Computed values

| formula | case | method | peak pull-back force F_max(Cl) [eV/Å] | height gained by the chlorine atom at the force maximum [Å] | ejection angle from the surface normal as the Cl clears the surface [degrees] | lateral kinetic energy of the Cl atom as it clears the surface [eV] | E_k(slab) when the Cl gets clear of the surface [eV] | maximum atomic displacement in the slab as the Cl atom clears the surface [Å] |
|---|---|---|---|---|---|---|---|---|
| Si0.5Ge0.5 (100) (2×1) dimer-reconstructed surface, one H per dimer atom, partly Cl-substituted (3.3 Cl/nm² in place of H) | recoil ejection of Cl from the surface, single trajectory, topmost Cl bonded to 1 surface Si atom and given 5.075 eV of kinetic energy along the outward normal, 1.22 nm² supercell, T = 0 K | r²SCAN molecular dynamics | 2.57 | 0.60 | 20 | 0.07 | 0.39 | 0.28 |